In-Zn-O in the amorphous phase (In:Zn at. ratio 2:1), Zn atom (neighbours O at 1.89, 2.06 and 2.08 Å; H at 1.74 Å; nearest metal Zn at 2.94 Å; 1.74 Å from the defect) at an O vacancy holding two H (charge +2; as one H on metal and a hydroxyl; the missing O was bonded to 1 In and 2 Zn; nearest metals Zn at 1.7 Å, In at 2.1 Å, Zn at 2.5 Å, In at 3.4 Å and In at 3.5 Å) by LAK on r²SCAN geometries (remark: such values missed their lab check; a learned potential made the glass) => ⁶⁷Zn quadrupolar coupling constant C_Q -16.7 MHz, quadrupolar asymmetry parameter ηQ 0.54
In-Zn-O in the amorphous phase (In:Zn at. ratio 1:5), Zn atom (bonded to 4 O at 1.95 to 2.03 Å) (the lower in coupling of 2 such), defect-free, melt-quenched sample 4 by HSE06 on r²SCAN geometries (remark: such values missed their lab check; a learned potential made the glass) => ⁶⁷Zn quadrupolar coupling constant C_Q -10.6 MHz
Ga-Zn-O in the amorphous phase (Ga:Zn at. ratio 1:5), Zn atom (bonded to 5 O at 1.98 to 2.31 Å), defect-free, melt-quenched sample 5 by r2SCAN (remark: such values missed their lab check; a learned potential made the glass) => ⁶⁷Zn quadrupolar coupling constant C_Q -12.5 MHz, quadrupolar asymmetry parameter ηQ 0.22
amorphous In-Ga-Zn oxide (In:Ga:Zn = 10:1:1), Zn atom (bonded to 4 O; 3.68 Å from the defect) at an O vacancy holding two H (charge 0; as two H on metals; the missing O was bonded to 2 Ga and 1 Zn; nearest metals Ga at 1.6 Å, Ga at 2.1 Å, Zn at 2.1 Å, Ga at 3.2 Å and In at 3.5 Å) by r2SCAN (remark: such values missed their lab check; a learned potential made the glass; includes a lasting rearrangement of the glass) => ⁶⁷Zn quadrupolar coupling constant C_Q 22.7 MHz, quadrupolar asymmetry parameter ηQ 0.26
a-InGaZnO (In:Ga:Zn = 1:1:4), Zn atom (bonded to 4 O; 3.18 Å from the defect) at an O vacancy holding one H (charge -1; as H on metal; the missing O was bonded to 1 Ga and 2 Zn; nearest metals Zn at 1.4 Å, Ga at 1.8 Å, Zn at 2.0 Å, Zn at 3.4 Å and In at 3.6 Å) by HSE06 on r²SCAN geometries (remark: such values missed their lab check; a learned potential made the glass; it may ionize in a larger cell; metals trap two of the electrons, and in HSE06 such forms are almost never as stable as charge +1) => ⁶⁷Zn quadrupolar coupling constant C_Q -13.1 MHz
non-crystalline InGaZnO4, Zn atom (neighbours O at 1.96, 2.12 and 2.15 Å; H at 1.78 Å; nearest metal Zn at 2.51 Å; 1.56 Å from the defect) at an O vacancy holding one H (charge -1; as H on metal; the missing O was bonded to 1 Ga and 3 Zn; nearest metals Zn at 1.6 Å, Zn at 1.8 Å, Ga at 1.9 Å, Zn at 2.0 Å and In at 3.4 Å) by HSE06 on r²SCAN geometries (remark: such values missed their lab check; a learned potential made the glass; metals trap two of the electrons, and in HSE06 such forms are almost never as stable as charge +1) => ⁶⁷Zn quadrupolar coupling constant C_Q 7.9 MHz, quadrupolar asymmetry parameter ηQ 0.62
amorphous Ga-Zn oxide (Ga:Zn = 1:2), Zn atom (bonded to 4 O at 1.90 to 2.15 Å), defect-free, quenched sample 7 by HSE06 on r²SCAN geometries (remark: such values missed their lab check; a learned potential made the glass) => ⁶⁷Zn quadrupolar coupling constant C_Q -23.9 MHz
a-InGaZnO (In:Ga:Zn = 1:3:2), Zn atom (bonded to 5 O; 3.79 Å from the defect) at an O vacancy holding one H (charge -1; as H on metal; the missing O was bonded to 2 In, 1 Ga and 1 Zn; nearest metals Ga at 2.1 Å, In at 2.2 Å, Zn at 2.2 Å, In at 2.4 Å and Zn at 3.2 Å) by HSE06 on r²SCAN geometries (remark: such values missed their lab check; a learned potential made the glass; it may ionize in a larger cell; metals trap two of the electrons, and in HSE06 such forms are almost never as stable as charge +1) => ⁶⁷Zn quadrupolar coupling constant C_Q 26.5 MHz
amorphous In-Ga-Zn oxide (In:Ga:Zn = 1:3:6), Zn atom (bonded to 4 O; 2.32 Å from the defect) at interstitial H (charge +1; as a hydroxyl; nearest metals Ga at 2.2 Å, Zn at 2.3 Å, Zn at 2.3 Å, Zn at 2.7 Å and Zn at 2.8 Å) by HSE06 on r²SCAN geometries (remark: such values missed their lab check; a learned potential made the glass; includes a lasting rearrangement of the glass) => ⁶⁷Zn quadrupolar coupling constant C_Q -14.5 MHz
a-InGaZnO (In:Ga:Zn = 1:2:1), Zn atom (bonded to 4 O at 1.96 to 2.12 Å), defect-free, melt-quenched sample 8 by r2SCAN (remark: such values missed their lab check; a learned potential made the glass) => ⁶⁷Zn quadrupolar coupling constant C_Q -20.8 MHz, quadrupolar asymmetry parameter ηQ 0.76
amorphous In-Ga-Zn oxide (In:Ga:Zn = 1:1:2), Zn atom (with a share of the trapped electrons; neighbours O at 1.94, 2.05 and 2.23 Å; nearest metal In at 2.68 Å; 1.95 Å from the defect) at an O vacancy with one H 4.8 Å away (charge -1; as H on metal; the missing O was bonded to 1 In and 2 Zn; the metals nearest to the vacant site are In at 1.4 Å, Zn at 2.0 Å, Zn at 2.5 Å, Zn at 3.1 Å and Zn at 3.3 Å) by LAK on r²SCAN geometries (remark: such values missed their lab check; a learned potential made the glass; metals trap two of the electrons, and in HSE06 such forms are almost never as stable as charge +1) => ⁶⁷Zn quadrupolar coupling constant C_Q 27.5 MHz, quadrupolar asymmetry parameter ηQ 0.73
amorphous In-Ga-Zn oxide (In:Ga:Zn = 1:4:1), Zn atom (bonded to 4 O at 1.92 to 2.04 Å), defect-free, quenched sample 6 by r2SCAN (remark: such values missed their lab check; a learned potential made the glass) => ⁶⁷Zn quadrupolar coupling constant C_Q -21.9 MHz, quadrupolar asymmetry parameter ηQ 0.78
a-InGaZnO (In:Ga:Zn = 3:1:1), Zn atom (bonded to 3 O; to 4 O without the defect; 1.61 Å from the defect) at an O vacancy (charge 0; the missing O was bonded to 2 In and 2 Zn; nearest metals Zn at 1.6 Å, Zn at 1.8 Å, In at 1.8 Å, In at 2.5 Å and Zn at 3.7 Å) by HSE06 on r²SCAN geometries (remark: such values missed their lab check; a learned potential made the glass) => ⁶⁷Zn quadrupolar coupling constant C_Q -7.1 MHz
a-InGaZnO (In:Ga:Zn = 2:1:3), Zn atom (bonded to 4 O; 3.82 Å from the defect) (the higher in coupling of 2 such) at interstitial H (charge +1; as a hydroxyl; nearest metals Ga at 2.4 Å, In at 2.5 Å, Zn at 2.6 Å, Zn at 2.7 Å and In at 3.2 Å) by LAK on r²SCAN geometries (remark: such values missed their lab check; a learned potential made the glass; includes a lasting rearrangement of the glass) => ⁶⁷Zn quadrupolar coupling constant C_Q 33.2 MHz
a-InGaZnO (In:Ga:Zn = 2:3:1), Zn atom (bonded to 4 O; 2.84 Å from the defect) at interstitial H (charge +1; as a hydroxyl; nearest metals Ga at 2.5 Å, Ga at 2.6 Å, Ga at 2.6 Å, Zn at 2.7 Å and In at 2.8 Å) by r2SCAN (remark: such values missed their lab check; a learned potential made the glass) => ⁶⁷Zn quadrupolar coupling constant C_Q 17.8 MHz, quadrupolar asymmetry parameter ηQ 0.69
Ga-Zn-O in the amorphous phase (Ga:Zn at. ratio 1:1), Zn atom (bonded to 5 O; 3.07 Å from the defect) at interstitial H (charge -1; as H on metal; nearest metals Zn at 1.7 Å, Zn at 1.7 Å, Zn at 2.8 Å, Zn at 3.1 Å and Ga at 3.2 Å) by LAK on r²SCAN geometries (remark: such values missed their lab check; a learned potential made the glass; usually not the lowest form at this charge; the sign means little, as η is near 1) => ⁶⁷Zn quadrupolar coupling constant C_Q -7.0 MHz
In-Zn-O in the amorphous phase (In:Zn at. ratio 1:3), Zn atom (bonded to 5 O at 2.02 to 2.14 Å), defect-free, melt-quenched sample 5 by r2SCAN (remark: such values missed their lab check; a learned potential made the glass; the sign means little, as η is near 1) => ⁶⁷Zn quadrupolar coupling constant C_Q -14.3 MHz, quadrupolar asymmetry parameter ηQ 0.91
a-InGaZnO (In:Ga:Zn = 2:1:2), Zn atom (bonded to 4 O at 1.95 to 2.05 Å), defect-free, melt-quenched sample 7 by HSE06 on r²SCAN geometries (remark: such values missed their lab check; a learned potential made the glass) => ⁶⁷Zn quadrupolar coupling constant C_Q 8.1 MHz
In-Zn-O in the amorphous phase (In:Zn at. ratio 1:2), Zn atom (bonded to 5 O; to 4 O without the defect; 2.80 Å from the defect) at an O vacancy (charge +2; the missing O was bonded to 2 In and 2 Zn; nearest metals In at 2.4 Å, In at 2.4 Å, Zn at 2.5 Å, Zn at 2.5 Å and Zn at 2.8 Å) by r2SCAN (remark: such values missed their lab check; a learned potential made the glass; includes a lasting rearrangement of the glass) => ⁶⁷Zn quadrupolar coupling constant C_Q -19.2 MHz, quadrupolar asymmetry parameter ηQ 0.25
Ga-Zn-O in the amorphous phase (Ga:Zn at. ratio 5:1), Zn atom (bonded to 5 O; to 4 O without the defect; 3.73 Å from the defect) at an O vacancy with one H 2.9 Å away (charge -1; as H on metal; the missing O was bonded to 3 Ga; the metals nearest to the vacant site are Ga at 1.5 Å, Ga at 1.6 Å, Ga at 2.1 Å, Ga at 3.1 Å and Ga at 3.5 Å) by LAK on r²SCAN geometries (remark: such values missed their lab check; a learned potential made the glass; metals trap two of the electrons) => ⁶⁷Zn quadrupolar coupling constant C_Q 12.2 MHz
a-InGaZnO (In:Ga:Zn = 2:1:1), Zn atom (bonded to 4 O at 1.87 to 2.32 Å), defect-free, melt-quenched sample 8 by r2SCAN (remark: such values missed their lab check; a learned potential made the glass; the sign means little, as η is near 1) => ⁶⁷Zn quadrupolar coupling constant C_Q 36.4 MHz, quadrupolar asymmetry parameter ηQ 0.95
In-Zn-O in the amorphous phase (In:Zn at. ratio 1:1), Zn atom (bonded to 4 O at 1.99 to 2.01 Å), defect-free, melt-quenched sample 7 by r2SCAN (remark: such values missed their lab check; a learned potential made the glass) => ⁶⁷Zn quadrupolar coupling constant C_Q 10.3 MHz, quadrupolar asymmetry parameter ηQ 0.40
a-InGaZnO (In:Ga:Zn = 4:1:1), Zn atom (bonded to 5 O; 3.18 Å from the defect) at interstitial H (charge -1; as H on metal; nearest metals Zn at 1.7 Å, In at 1.9 Å, In at 3.1 Å, Zn at 3.2 Å and In at 3.2 Å) by HSE06 on r²SCAN geometries (remark: such values missed their lab check; a learned potential made the glass; usually not the lowest form at this charge) => ⁶⁷Zn quadrupolar coupling constant C_Q 12.0 MHz
Ga-Zn-O in the amorphous phase (Ga:Zn at. ratio 2:1), Zn atom (bonded to 4 O at 1.90 to 2.06 Å), defect-free, melt-quenched sample 8 by HSE06 on r²SCAN geometries (remark: such values missed their lab check; a learned potential made the glass; the sign means little, as η is near 1) => ⁶⁷Zn quadrupolar coupling constant C_Q -14.8 MHz